DFT results

formula & system & theory & remark & substitutional energy [eV] \\
\hline
cubic ReO3 & rhenium-site niobium (NbRe), 1/8 substitution & PBEsol & doubtful & -3.15 \\